DFT results

- In4AlP3N2 in #8: DFT (PBEsol) isotropic shear modulus μ (Hill approximation) 39.85 GPa, modulus of elasticity (Hill average) 104.3 GPa, frequency of the highest optical mode at Γ in the computed cell 662.6 cm-1, mixing enthalpy with respect to Imm2 In4AlP5 and Imm2 In4AlN5 102.2 meV atom⁻¹, isotropic Poisson ratio (VRH) 0.308, Vickers hardness predicted by an empirical model 6.017 GPa
- hafnium zirconium nitride HfZr2N4 in #8: SevenNet-l3i5 (machine-learned potential) B_0 171 GPa